1. monoclinic Bi2Sr2O2S3 (space group #12): DFT (r2SCAN) electronic dielectric constant 7.03, ionic dielectric constant ε_ion 43.6, refractive index 2.65, refractive index anisotropy (Δn) 0.858, optical reflectivity at photon energies below Eg 0.204, electronic contribution to the polarizability 32.8 Å³ per formula unit
2. orthorhombic WLa2O6 (space group #19): hybrid DFT (HSE06) electronic dielectric constant 4.11, refractive index 2.03, refractive index anisotropy (Δn) 0.029, optical reflectivity at photon energies below Eg 0.115, electronic contribution to the polarizability 16.3 Å³ per formula unit
3. orthorhombic BaBe2B2O6 (space group #70): DFT (r2SCAN) electronic dielectric constant 2.83, ionic dielectric constant ε_ion 6.10, refractive index 1.68, refractive index anisotropy (Δn) 0.073, optical reflectivity at photon energies below Eg 0.065, electronic contribution to the polarizability 10.8 Å³ per formula unit
4. triclinic Al2ZnTeSe3 (space group #1): r²SCAN and r²SCAN+rVV10 electronic dielectric constant 6.14, ionic dielectric constant ε_ion 2.60, refractive index 2.48, refractive index anisotropy (Δn) 0.023, optical reflectivity at photon energies below Eg 0.181, electronic contribution to the polarizability 26.9 Å³ per formula unit
5. NaInO2 (space group R-3m): DFT (r2SCAN) electronic dielectric constant 3.58, ionic dielectric constant ε_ion 6.13, refractive index 1.89, refractive index anisotropy (Δn) 0.216, optical reflectivity at photon energies below Eg 0.095, electronic contribution to the polarizability 5.46 Å³ per formula unit
6. Ag2ZnMnO4 (space group P2/m): r²SCAN+U and HSE06 electronic dielectric constant 6.68, ionic dielectric constant ε_ion 5.16, refractive index 2.58, refractive index anisotropy (Δn) 0.220, optical reflectivity at photon energies below Eg 0.195, electronic contribution to the polarizability 15.0 Å³ per formula unit
7. rhombohedral MnGeB2O6 (space group #148): r²SCAN+U and HSE06 electronic dielectric constant 3.30, ionic dielectric constant ε_ion 6.08, refractive index 1.82, refractive index anisotropy (Δn) 0.106, optical reflectivity at photon energies below Eg 0.084, electronic contribution to the polarizability 9.53 Å³ per formula unit
8. trigonal Ti2MnSr3O9 (space group #164): hybrid DFT (HSE06) electronic dielectric constant 5.52, refractive index 2.35, refractive index anisotropy (Δn) 0.001, optical reflectivity at photon energies below Eg 0.162, electronic contribution to the polarizability 25.0 Å³ per formula unit
9. K2NiF4-type NiPr2O4: hybrid DFT (HSE06) electronic dielectric constant 4.67, refractive index 2.16, refractive index anisotropy (Δn) 0.100, optical reflectivity at photon energies below Eg 0.135, electronic contribution to the polarizability 12.1 Å³ per formula unit
10. perovskite RhNdO3: hybrid DFT (HSE06) electronic dielectric constant 6.39, refractive index 2.53, refractive index anisotropy (Δn) 0.089, optical reflectivity at photon energies below Eg 0.188, electronic contribution to the polarizability 9.34 Å³ per formula unit
11. GaP (space group P42/mnm): DFT (r2SCAN) electronic dielectric constant 8.87, ionic dielectric constant ε_ion 1.93, refractive index 2.98, refractive index anisotropy (Δn) 0.084, optical reflectivity at photon energies below Eg 0.247, electronic contribution to the polarizability 7.38 Å³ per formula unit; vs measured: GaP (F-43m): refractive index 3.31; GaP (cubic, F-43m): electronic permittivity 8.8
12. trigonal CdMgTe2 (space group #156): hybrid DFT (HSE06) electronic dielectric constant 5.87, refractive index 2.42, refractive index anisotropy (Δn) 0.005, optical reflectivity at photon energies below Eg 0.173, electronic contribution to the polarizability 20.1 Å³ per formula unit
13. 4H-aluminium nitride: DFT (r2SCAN) electronic dielectric constant 4.24, ionic dielectric constant ε_ion 3.86, refractive index 2.06, refractive index anisotropy (Δn) 0.024, optical reflectivity at photon energies below Eg 0.120, electronic contribution to the polarizability 2.58 Å³ per formula unit; vs measured: AlN (wurtzite, P63mc): refractive index 2.2 (300 K); AlN (zinc blende, F-43m): electronic permittivity 4.2
14. orthorhombic ZrCuNaS3 (space group #63): hybrid DFT (HSE06) electronic dielectric constant 6.87, refractive index 2.62, refractive index anisotropy (Δn) 0.674, optical reflectivity at photon energies below Eg 0.200, electronic contribution to the polarizability 18.6 Å³ per formula unit
15. trigonal Mg2CaSb2 (space group #164): r²SCAN and r²SCAN+rVV10 electronic dielectric constant 8.90, ionic dielectric constant ε_ion 5.72, refractive index 2.98, refractive index anisotropy (Δn) 0.063, optical reflectivity at photon energies below Eg 0.248, electronic contribution to the polarizability 24.4 Å³ per formula unit
16. tetragonal PdPbF4 (space group #140): hybrid DFT (HSE06) electronic dielectric constant 3.09, refractive index 1.76, refractive index anisotropy (Δn) 0.046, optical reflectivity at photon energies below Eg 0.075, electronic contribution to the polarizability 9.18 Å³ per formula unit
17. trigonal sodium hexachloromolybdate(III) (space group #163): r²SCAN+U+rVV10 and HSE06 electronic dielectric constant 2.73, ionic dielectric constant ε_ion 2.26, refractive index 1.65, refractive index anisotropy (Δn) 0.022, optical reflectivity at photon energies below Eg 0.060, electronic contribution to the polarizability 21.3 Å³ per formula unit; vs measured: refractive index 1.646 (single crystal, least principal value, grain section value)
18. gadolinium orthoaluminate perovskite: DFT (PBEsol) electronic dielectric constant 4.57, ionic dielectric constant ε_ion 15.3, refractive index 2.14, refractive index anisotropy (Δn) 0.034, optical reflectivity at photon energies below Eg 0.131, electronic contribution to the polarizability 6.68 Å³ per formula unit
19. trigonal MoAl2F9 (space group #164): r²SCAN+U and HSE06 electronic dielectric constant 1.98, ionic dielectric constant ε_ion 2.56, refractive index 1.41, refractive index anisotropy (Δn) 0.006, optical reflectivity at photon energies below Eg 0.029, electronic contribution to the polarizability 9.47 Å³ per formula unit
20. In2AlCrS6 (space group C2/c): r²SCAN and PBEsol+U electronic dielectric constant 8.64, ionic dielectric constant ε_ion 8.26, refractive index 2.94, refractive index anisotropy (Δn) 0.127, optical reflectivity at photon energies below Eg 0.242, electronic contribution to the polarizability 35.8 Å³ per formula unit
21. monoclinic Nb2Ba2O7 (space group #12): DFT (r2SCAN) electronic dielectric constant 3.10, ionic dielectric constant ε_ion 4.88, refractive index 1.76, refractive index anisotropy (Δn) 0.028, optical reflectivity at photon energies below Eg 0.076, electronic contribution to the polarizability 22.1 Å³ per formula unit
22. rhombohedral BaMg3C4O12 (space group #155): DFT (r2SCAN) electronic dielectric constant 2.68, refractive index 1.64, refractive index anisotropy (Δn) 0.156, optical reflectivity at photon energies below Eg 0.058, electronic contribution to the polarizability 18.7 Å³ per formula unit, largest ωLO among the polar modes 1631 cm⁻¹
23. orthorhombic ScAgBaSeS2 (space group #63): DFT (r2SCAN) electronic dielectric constant 6.82, ionic dielectric constant ε_ion 20.8, refractive index 2.61, refractive index anisotropy (Δn) 0.278, optical reflectivity at photon energies below Eg 0.199, electronic contribution to the polarizability 22.7 Å³ per formula unit
24. orthorhombic AlCuKF6 (space group #62): r²SCAN and HSE06 electronic dielectric constant 2.05, ionic dielectric constant ε_ion 5.19, refractive index 1.43, refractive index anisotropy (Δn) 0.023, optical reflectivity at photon energies below Eg 0.032, electronic contribution to the polarizability 7.04 Å³ per formula unit